Computed values

With r2SCAN, we obtain for Ca₂LaTaO₆ [Pc] (evaluated at temperature T = 300 K) a lattice thermal conductivity (a) of 1.8 W/(m K), a lattice thermal conductivity (b) of 1.6 W/(m K) and a lattice thermal conductivity (c) of 1.8 W/(m K). Calculations on Mg₂Ta₂O₇ [P1̄] (evaluated at temperature T = 600 K) with r2SCAN yield a lattice thermal conductivity (a) of 2.2 W/(m K), a lattice thermal conductivity (b) of 2.4 W/(m K) and a lattice thermal conductivity (c) of 2.4 W/(m K). With r2SCAN, we obtain for ZnInAlS₄ [I4̄] (evaluated at temperature T = 600 K) a lattice thermal conductivity of 4.6 W/(m K), an isotopically pure lattice thermal conductivity of 4.6 W/(m K), a lattice thermal conductivity in 100 nm grains of 2.5 W/(m K), a lattice thermal diffusivity of 2.6 mm²/s, an isochoric heat capacity of 1.76 MJ/(m³ K) and a heat capacity weighted anharmonic linewidth percent of frequency of 3.0. Calculations on BaIn₂(P₂O₇)₂ [C2/c] (evaluated at temperature T = 600 K) with r2SCAN yield a lattice thermal conductivity (a) of 1.1 W/(m K), a lattice thermal conductivity (b) of 0.71 W/(m K) and a lattice thermal conductivity (c) of 1.0 W/(m K).